First-principles data

Task: estimate the r2SCAN meta-GGA result for CuInAl4Se8 (space group #5).
Answer: highest electromechanical coupling k² in the thickness-shear mode 0.7 %, thin-film piezo coefficient e31f (max.) 0.18 C/m² and highest figure of merit for piezoelectric energy harvesting 0.4 GPa